Simulation summary

[DFT-PBEsol] Ta₆WMo₅ in #71: K0 = 250 GPa